Computed values

P4/nmm SnO(001) on top of P4_2/nmc HfO2(100)
functional: r2SCAN+rVV10
work of separation: 0.468 J/m²
shortest distance across: 3.19 Å
interface dipole: -0.0712 eV

Fm-3m HfB12(111) on Pm-3m LaB6(111)
functional: r2SCAN+rVV10
work of separation: 3.55 J/m²
shortest distance across: 1.70 Å
contact potential: 1.89 eV

R-3m LiRhO2(0001) on top of P-3m1 MgCl2(0001)
functional: r2SCAN+rVV10
work of separation: 0.272 J/m²
shortest distance across: 2.55 Å
interface dipole: 0.182 eV

P-4m2 HgCdTe2(001) [zincblende (100)] on top of Amm2 BaTiO3(100)
functional: r2SCAN+rVV10
work of separation: 0.391 J/m²
shortest distance across: 2.64 Å
interface dipole: 0.156 eV

Fddd Ag2SeO4(001) on P63/mmc MoTe2(0001)
functional: r2SCAN+rVV10
work of separation: 0.511 J/m²
shortest distance across: 3.00 Å
interface dipole: 1.13 eV

Pnma SrCaSn(101) on top of Fm-3m BaSe(100)
functional: r2SCAN+rVV10
work of separation: 0.668 J/m²
shortest distance across: 3.05 Å
interface dipole: 0.611 eV

R-3m RbLaO2(0001) on top of Fm-3m CaF2(111)
functional: r2SCAN+rVV10
work of separation: 0.177 J/m²
shortest distance across: 3.26 Å
interface dipole: -0.0620 eV

Pna2_1 ZnSiN2(010) on top of I4/mmm Ba4Sb2O(001)
functional: r2SCAN+rVV10
work of separation: 1.13 J/m²
shortest distance across: 2.74 Å
interface dipole: 1.19 eV

P-6m2 GaSe(0001) on top of P6_3/mmc MoS2(0001)
functional: r2SCAN+rVV10
work of separation: 0.265 J/m²
shortest distance across: 3.54 Å
interface dipole: -0.0799 eV

P6/mmm TiB2(0001) on P-31c Ti3O(0001)
functional: r2SCAN+rVV10
work of separation: 9.32 J/m²
shortest distance across: 2.35 Å
contact potential: 1.64 eV

Pm-3m NiAl(110) on top of P6_3cm YInO3(11-20)
functional: r2SCAN+rVV10
remark: this method failed a lab check: work of separation
work of separation: 1.68 J/m²

Fd-3m MgIn2S4(100) on top of Fm-3m LiBr(100)
functional: r2SCAN+rVV10
work of separation: 0.245 J/m²
shortest distance across: 2.53 Å
interface dipole: 0.0602 eV

Pnma PtSi(100) on top of P6_3/mmc Mg(0001), coincidence cell 4
functional: r2SCAN+rVV10
work of separation: 2.25 J/m²
shortest distance across: 2.51 Å
contact potential: 1.26 eV

P4/mmm MnIr(112) on top of Pmmn CuTe(001)
functional: r2SCAN+rVV10
work of separation: 1.56 J/m²
shortest distance across: 2.65 Å
contact potential: -0.360 eV

Cmcm CaAg(001) on top of Pm-3m HfIr3(110)
functional: r2SCAN+rVV10
work of separation: 3.38 J/m²
shortest distance across: 2.66 Å
contact potential: -1.50 eV

Fm-3m Al(111) on P-3m1 Sc2C(0001)
functional: r2SCAN+rVV10
work of separation: 2.44 J/m²
shortest distance across: 2.85 Å
contact potential: -0.0323 eV

P2/c ScNbO4(110) on top of F-43m GaSb(110)
functional: r2SCAN+rVV10
work of separation: 0.455 J/m²
shortest distance across: 1.89 Å
interface dipole: -0.798 eV

Pmc2_1 ScAlN2(010) [wurtzite (10-10)] on top of Pnna BiNbO4(110), coincidence cell 3
functional: r2SCAN+rVV10
work of separation: 2.13 J/m²
shortest distance across: 2.11 Å
interface dipole: -2.03 eV

P4_12_12 Ti5Si4(001) on top of I4/mmm Ba2SnO4(001)
functional: r2SCAN+rVV10
remark: this method failed a lab check: work of separation
work of separation: 1.65 J/m²

Fddd TiGe2(010) on top of Fm-3m Au(111)
functional: r2SCAN+rVV10
work of separation: 2.31 J/m²
shortest distance across: 2.50 Å
contact potential: -0.614 eV

F-43m ZrCoBi(110) on Fd-3m Si(110)
functional: r2SCAN+rVV10
work of separation: 2.38 J/m²
shortest distance across: 2.26 Å
interface dipole: -1.33 eV

Cc Cu2SiSe3(010) on top of F-43m CdTe(110)
functional: r2SCAN+rVV10
work of separation: 0.315 J/m²
shortest distance across: 2.56 Å
interface dipole: 0.226 eV

Pnnm NiSb2(010) on Fd-3m LaRu2(110)
functional: r2SCAN+rVV10
work of separation: 2.79 J/m²
shortest distance across: 2.59 Å
contact potential: 0.873 eV

Im-3m Mo(100) on top of I4_1/amd YSi2(001)
functional: r2SCAN+rVV10
work of separation: 4.49 J/m²
shortest distance across: 2.44 Å
contact potential: -0.490 eV